Calculated properties

orthorhombic ordered In0.25Ga0.25Al0.5Sb (#16) by HSE06 => density of electronic states g(E) within roughly 0.2 eV on either side of the Fermi level 0.300 states/eV per atom